First-principles data

Formula	Space group	System	Theory	Remark	Result
MgHgS2	P4/mmm	(110) surface, 16.3 Å film	LDA	-	work function 5.15 eV
Nb₃B₂	P4/mbm	boron-site phosphorus (P_B), 1 in 12	PBE	doubtful: it includes the strain energy of another functional's geometry	ΔE_sub -0.50 eV